crystal, case, theory, remark, result
amorphous In-Zn oxide (In:Zn = 1:1), "O atom (bonded to 3 In and 1 Zn; 3.54 Å from the defect) at interstitial H (charge +1; as a hydroxyl; nearest metals Zn at 2.4 Å, Zn at 2.6 Å, In at 2.6 Å, In at 2.8 Å and In at 3.0 Å)", LAK on r2SCAN geometries, such values missed their lab check; a learned potential made the glass, C_Q(¹⁷O) -1.59 MHz
amorphous InGaZnO4, "O atom (bonded to 1 In and 3 Ga; to 1 In and 2 Ga without the defect; 3.73 Å from the defect) at interstitial H (charge +1; as a hydroxyl; nearest metals Zn at 2.5 Å, In at 2.6 Å, Ga at 3.0 Å, In at 3.0 Å and In at 3.2 Å)", LAK on r2SCAN geometries, such values missed their lab check; a learned potential made the glass; includes a lasting rearrangement of the glass, C_Q(¹⁷O) 2.68 MHz
amorphous oxide with a metal composition of In:Ga:Zn = 4:1:1, "O atom (bonded to 3 In and 1 Zn; 3.97 Å from the defect) at interstitial H (charge -1; as a hydroxyl; nearest metals Zn at 2.3 Å, In at 2.5 Å, In at 2.6 Å, In at 2.6 Å and In at 2.8 Å)", r²SCAN, "such values missed their lab check; a learned potential made the glass; it may ionize in a larger cell; metals trap two of the electrons, and in HSE06 such forms are almost never as stable as charge +1", C_Q(¹⁷O) 4.17 MHz; η_Q 0.44
amorphous In-Ga-Zn oxide (In:Ga:Zn = 2:1:2), "O atom (bonded to 1 In, 1 Ga and 1 Zn; 2.95 Å from the defect) at interstitial H (charge -1; as H on metal; nearest metals Zn at 1.6 Å, In at 2.0 Å, Zn at 2.8 Å, Zn at 3.5 Å and Zn at 3.6 Å)", LAK on r2SCAN geometries, such values missed their lab check; a learned potential made the glass; usually not the lowest form at this charge, C_Q(¹⁷O) 4.94 MHz